crystal	space group	system	method	remark	result
Ga3Al4P3As4	R3m	-	DFT (PBEsol)	doubtful	ε∞ (isotropic average) 10.32; isotropic average of the lattice thermal conductivity tensor at 300 K 27.25 W/m·K; lattice thermal conductivity perpendicular to the c axis at 300 K 31.57 W/m·K; lattice thermal conductivity in the c direction at 300 K 18.61 W/m·K; average lattice thermal conductivity of the isotopically pure crystal at 300 K 27.62 W/m·K; directionally averaged long-wavelength refractive index 3.213
EuLaPd2Sb2	P-3m1	-	DFT (r2SCAN)	-	single-crystal elastic constant C13 38.40 GPa; single-crystal elastic constant C33 81.31 GPa; single-crystal elastic constant C44 31.82 GPa; largest on-site spin moment 6.821 μB; ν (Hill average) 0.327; speed of sound (longitudinal, polycrystalline) 3.713 km s⁻¹
LiBa4CuC2O10	I-42m	+1.5% uniaxial strain along [100]	M06-2X	-	theoretical bandgap 6.1 eV
RbLi2BiBrCl5	P1	-	hybrid DFT (HSE06)	doubtful: it includes the strain energy of another functional's geometry	alloy formation enthalpy from the R-3 parent compounds RbLi2BiCl6 and RbLi2BiBr6 -0.324 meV/atom